DFT results

We ran r²SCAN+D3(BJ) on P_S (site 2 of 2) in Ga3Se2S (space group P3m1, no. 156) (site fraction 1/6) and found that its substitution energy is 1.83 eV.